Computed values

We ran r2SCAN on HSE06 geometries on a complex of interstitial oxygen and yttrium incorporated on the aluminum sublattice in alpha-aluminium oxide [R-3c] (charge +2, spin 1, about C1 symmetry, nucleus: O with 1 O at 1.38 Å, 1 Al at 1.81 Å and 1 Y at 2.37 Å, part of the defect, 3.97 Å from the atom with the most spin) (remark: in a test radical the isotropic part was over 25% off the all-electron value) and found that its Fermi contact hyperfine coupling a<sub>iso</sub> of ¹⁷O is -61.8 MHz and its ¹⁷O anisotropic hfi parameter (A∥ − a)/2 is -25.9 MHz.
We ran r2SCAN on HSE06 geometries on W on Hf's site in HfZrO4 [Pc] (polar orthorhombic phase, Hf and Zr in alternate (001) planes, charge 0, spin 1, about C1 symmetry, nucleus: O with 1 W at 2.08 Å, 2 Zr at 2.14 to 2.26 Å and 1 Hf at 2.26 Å, 2.08 Å from the atom with the most spin) (remark: in a test radical the isotropic part was over 25% off the all-electron value) and found that its Fermi contact hyperfine coupling a<sub>iso</sub> of ¹⁷O is -2.41 MHz and its ¹⁷O anisotropic hfi parameter (A∥ − a)/2 is 2.33 MHz.
We ran r2SCAN on HSE06 geometries on N on O's site next to interstitial Cu in monoclinic HfO2 [P21/c] (charge +1, spin 1/2, on the O site with 3 Hf at a mean 2.08 Å, about C1 symmetry, nucleus: O with 1 Cu at 1.94 Å and 3 Hf at 2.13 to 2.19 Å, 1.94 Å from the atom with the most spin) (remark: in a test radical the isotropic part was over 25% off the all-electron value) and found that its Fermi contact hyperfine coupling a<sub>iso</sub> of ¹⁷O is -25.7 MHz and its ¹⁷O anisotropic hfi parameter (A∥ − a)/2 is -11.9 MHz.
When Be on Zr's site in monoclinic ZrO2 [P21/c] (charge -1, spin 1/2, about C1 symmetry, nucleus: O with 3 Zr at 2.10 to 2.20 Å and 1 O at 2.19 Å, 2.19 Å from the atom with the most spin) is calculated with r2SCAN on HSE06 geometries (remark: this charge is never the stable one; in a test radical the isotropic part was over 25% off the all-electron value), the Fermi contact hyperfine coupling a<sub>iso</sub> of ¹⁷O is -68.0 MHz and the ¹⁷O anisotropic hfi parameter (A∥ − a)/2 is -52.5 MHz.
When a complex of yttrium incorporated on the germanium sublattice and fluorine incorporated on the oxygen sublattice in quartz-type germanium oxide (charge -1, spin 1/2, about C1 symmetry, nucleus: O with 2 Ge at 1.74 to 1.77 Å, 3.41 Å from the atom with the most spin) is calculated with PBEsol on HSE06 geometries (remark: this charge is never the stable one), the Fermi contact hyperfine coupling a<sub>iso</sub> of ¹⁷O is -16.4 MHz, the ¹⁷O anisotropic hfi parameter (A∥ − a)/2 is -0.65 MHz, the nuclear quadrupole coupling constant of ¹⁷O is -7.07 MHz and the net spin within the atom's Voronoi cell is 0.016 electrons.
We ran r2SCAN on HSE06 geometries on a complex of tin incorporated on the silicon sublattice and magnesium incorporated on the silicon sublattice in alpha-quartz silicon dioxide (charge -1, spin 1/2, about C1 symmetry, nucleus: O with 1 Si at 1.60 Å and 1 Mg at 1.91 Å, 2.31 Å from the atom with the most spin) (remark: HSE06, which gave the structure, may spread the hole too far; in a test radical the isotropic part was over 25% off the all-electron value) and found that its Fermi contact hyperfine coupling a<sub>iso</sub> of ¹⁷O is -80.0 MHz and its ¹⁷O anisotropic hfi parameter (A∥ − a)/2 is -57.5 MHz.
When K on Ga's site in beta-Ga2O3 [C2/m] (charge +1, spin 3/2, on the Ga site with 4 O at a mean 1.84 Å, about C1 symmetry, nucleus: O with 3 Ga at 1.86 to 1.99 Å, 5.31 Å from the atom with the most spin) is calculated with DD-PBE0 on HSE06 geometries (remark: a lower, rearranged state exists), the Fermi contact hyperfine coupling a<sub>iso</sub> of ¹⁷O is -14.0 MHz, the ¹⁷O anisotropic hfi parameter (A∥ − a)/2 is -16.6 MHz, the nuclear quadrupole coupling constant of ¹⁷O is 2.71 MHz and the net spin within the atom's Voronoi cell is 0.293 electrons.
When manganese incorporated on the titanium sublattice in rutile titania (charge -2, spin 5/2, about D2h symmetry, nucleus: O with 2 Ti at 1.85 to 1.88 Å and 1 Mn at 2.11 Å, 2.11 Å from the atom with the most spin, mean of 4 alike) is calculated with r2SCAN on HSE06 geometries (remark: in a test radical the isotropic part was over 25% off the all-electron value), the Fermi contact hyperfine coupling a<sub>iso</sub> of ¹⁷O is -7.37 MHz and the ¹⁷O anisotropic hfi parameter (A∥ − a)/2 is -0.72 MHz.
When a complex of nitrogen incorporated on the oxygen sublattice and boron incorporated on the magnesium sublattice in magnesia (charge -1, spin 1/2, about Cs symmetry, nucleus: O with 1 B at 1.50 Å and 5 Mg at 2.10 to 2.35 Å, 1.5 Å from the atom with the most spin) is calculated with HSE06 (remark: this charge is never the stable one), the Fermi contact hyperfine coupling a<sub>iso</sub> of ¹⁷O is -95.1 MHz, the ¹⁷O anisotropic hfi parameter (A∥ − a)/2 is -7.72 MHz, the nuclear quadrupole coupling constant of ¹⁷O is -3.89 MHz, the asymmetry of the EFG tensor is 0.52, the net spin within the atom's Voronoi cell is 0.055 electrons and the s-orbital spin population in the atom's PAW sphere is 0.010 electrons.